Computed values

isolated neutral Si–Mo diatomic system, lowest-lying state found, measured from the free-atom dissociation limit / scalar-relativistic CCSD(T) (remark: not checked against measurements) / energy relative to the separated atoms at R = 0.25 Å: 6587.0 eV / energy relative to the separated atoms at R = 0.3 Å: 4302.6 eV / energy relative to the separated atoms at R = 0.35 Å: 2976.5 eV / energy relative to the separated atoms at R = 0.4 Å: 2146.5 eV / energy relative to the separated atoms at R = 0.45 Å: 1553.2 eV / energy relative to the separated atoms at R = 0.5 Å: 1129.0 eV
amorphous TiO2 surface bearing 4.1 OH groups per nm², H2 adsorbed on a full inhibitor layer of acetic acid (bound by AcOH + OH* → C2H3O2* + H2O; 4.1 per nm²), 1.46 nm² of surface per supercell / transition-state theory on HSE06-D3(BJ)//r2SCAN+rVV10 (remark: r2SCAN+rVV10 missed its lab check on layers' densities and losses; one patch of a glass that a learned potential made) / 150 °C rate constant for desorption as the intact molecule, as log10(k/s⁻¹): 12.9 / 250 °C rate constant for desorption as the intact molecule, as log10(k/s⁻¹): 12.9 / 350 °C rate constant for desorption as the intact molecule, as log10(k/s⁻¹): 12.9 / 450 °C rate constant for desorption as the intact molecule, as log10(k/s⁻¹): 12.9
monoclinic (P21/c) ZrO2 with Gd on 6.25% of the cation sites, Ge on 3.12% of the cation sites and compensating vacancies on 1.56% of the O sites, stress-free, one quasi-random Zr29Gd2GeO63 cell / HSE06 on r2SCAN+rVV10 geometries (remark: not checked against measurements; 4f levels left out) / computed energy band gap (counting any defect levels): 5.22 eV
MoF6 adsorbed on the bare (110) facet of Mo, molecular adsorbate, areal density 0.89 nm⁻² / r2SCAN+rVV10 (remark: at best metastable, as a reacted form is lower in r2SCAN+rVV10) / shortest adsorbate–surface F–Mo distance: 2.03 Å / largest Δd(Mo-F) on adsorption: 0.310 Å
hafnium zirconate (space group Pc), H-F pair (H_i–F_O), polar orthorhombic phase, Hf and Zr in alternate (001) planes, charge -2, on the O site with 2 Zr at 2.04 to 2.16 Å and 1 Hf at 2.13 Å, atom: O with 2 Hf at 2.05 to 2.14 Å and 2 Zr at 2.06 to 2.88 Å, 2.7 Å from the defect / r2SCAN / ground-state partial charge on oxygen from Bader analysis: -1.30 e / Δq_Bader(O) relative to the pristine bulk: 0.04 e
silicon dangling bond back-bonded to three silicon atoms near the interface of Al2O3 with Si(001), 0.9 Å into the Si from interface 1, the upper (001) face of Si against Al2O3, total charge +1, reaction: Si-H + H in a bond of the channel → bare Si + H2 / r2SCAN (remark: one path at one site in one model; an end point may not be fully relaxed; the path dips below its end; the same calculation in HSE06 missed its lab check) / product-state energy referenced to the neutral dangling bond alone, gaseous H2 and a hole at the valence band edge of Si: 0.50 eV
WF6 adsorbed on bare β-Ga2O3(010), coverage 0.73 per nm², intact / ωB97M-V//r2SCAN+rVV10 (remark: not checked against measurements; the surface is metastable, as it has a lower form; at best metastable, as a reacted form is lower in r2SCAN+rVV10; a bond of the surface opens) / Ead (negative values indicate attraction to the surface): -2.74 eV
germanium (100) surface, initially bare with p(2×2) buckled dimers, with 12.5 × 10¹⁴ O atoms/cm² adsorbed, reaction O(g) → O(surface), periodic surface cell, 1.28 nm² in area / HSE06//r2SCAN+rVV10 (remark: r2SCAN+rVV10 missed its lab check on metals; a rebuilt layer, which a real surface needn't reach) / coverage-averaged reaction energy, 0 → this coverage: -5.34 eV